Computed values

compound  system  method  Si-S bond distance (bond that forms during the reaction) [Å]  silicon-sulfur bond order from Mayer analysis for the bond that the reaction forms
the product complex of the gas-phase reaction CH3CH2SH + Si(OCH3)(OSiH3)3 → CH3OH + Si(OSiH3)3(SCH2CH3)  singlet; second reactant: a molecular model of a methoxy group; surface modeled: silica  ωB97X-D3(BJ)  2.13  1.08